* monoclinic Fe3Ni (P2/m): EAM (force field) cell volume per atom 11.7 Å³/atom